Within HISS, VAu7 (Fm-3m, No. 225) (keeping the VRh7 lattice) is found to have a density of states within about 0.2 eV of the Fermi level of 0.284 states/eV per atom, a spin polarisation near the Fermi level of -5.86 % and a largest spin moment on one atom of 2.477 μB.
Within DFT-LDA, D022 VNi3 (I4/mmm, No. 139) (+0.75% biaxial strain parallel to (001)) is found to have a density of states within about 0.2 eV of the Fermi level of 0.672 states/eV per atom and a mean Fermi velocity of 2.693 10⁵ m/s.
Within SOGGA, Ni4ZnSb (C2/m, No. 12) is found to have a density of states within about 0.2 eV of the Fermi level of 0.658 states/eV per atom.
InB3P2As2 (Cm, No. 8) was studied in DFT (PBEsol), where its density of states within about 0.2 eV of the Fermi level equals 0.038 states/eV per atom.
SrMg6Y (P4/mmm, No. 123) (keeping the CaMg6Y lattice) was studied in r2SCAN meta-GGA, where its density of states within about 0.2 eV of the Fermi level equals 0.731 states/eV per atom.
iridium monoboride (P63/mmc, No. 194) was studied in DFT (PBEsol), where its density of states within about 0.2 eV of the Fermi level equals 0.144 states/eV per atom, its Drude plasma energy (mean over directions) equals 4.698 eV, its Drude plasma energy (in the basal plane) equals 4.498 eV, its Drude plasma energy (along c) equals 5.074 eV, its resistivity times mean free path, ρλ (mean over directions) equals 19.72 10⁻¹⁶ Ω m² and its resistivity times mean free path, ρλ (in the basal plane) equals 25.58 10⁻¹⁶ Ω m².
Sn3Ge2C (I-4m2, No. 119) (ε_[001] = -2%, uniaxial) was studied in revTPSS, where its density of states within about 0.2 eV of the Fermi level equals 0.146 states/eV per atom.
Hf4AsSnN2 (P-6m2, No. 187) was studied in HISS, where its density of states within about 0.2 eV of the Fermi level equals 0.228 states/eV per atom.
VFeP (P63/mmc, No. 194) was studied in HSE12, where its density of states within about 0.2 eV of the Fermi level equals 0.378 states/eV per atom.
YAg4Al (F-43m, No. 216) (keeping the YAg4In lattice) was studied in revTPSS (remark: doubtful: the average over energy may be far from the value at the Fermi level itself, and can even change the other way), where its density of states within about 0.2 eV of the Fermi level equals 0.194 states/eV per atom.
Ni2CuGa (P4/mmm, No. 123) was studied in DFT (PBEsol), where its density of states within about 0.2 eV of the Fermi level equals 0.310 states/eV per atom, its shear modulus (Hill average) equals 84.44 GPa, its Young's modulus (Hill average) equals 221.0 GPa, its elastic constant C11 equals 277.7 GPa, its elastic constant C12 equals 130.8 GPa and its elastic constant C13 equals 167.2 GPa.
BaMgAl (I4/mmm, No. 139) was studied in AM05, where its density of states within about 0.2 eV of the Fermi level equals 0.689 states/eV per atom.
Hf2VMoGa2 (P-4m2, No. 115) was studied in DFT (PBEsol), where its density of states within about 0.2 eV of the Fermi level equals 0.593 states/eV per atom, its shear modulus (Hill average) equals 56.71 GPa, its Young's modulus (Hill average) equals 152.5 GPa, its elastic constant C11 equals 196.5 GPa, its elastic constant C12 equals 184.6 GPa and its elastic constant C13 equals 101.8 GPa.
CaRh2ZnSi (I4mm) (at 5 GPa) was studied in r2SCAN meta-GGA, where its density of states within about 0.2 eV of the Fermi level equals 0.204 states/eV per atom.
PtSi2 (Pnnm) was studied in DFT (PBEsol), where its density of states within about 0.2 eV of the Fermi level equals 0.317 states/eV per atom.
MgLuY (I4mm) (on the lattice of MgLaY) was studied in DFT (PBEsol) (remark: doubtful: the average over energy may be far from the value at the Fermi level itself, and can even change the other way), where its density of states within about 0.2 eV of the Fermi level equals 1.667 states/eV per atom.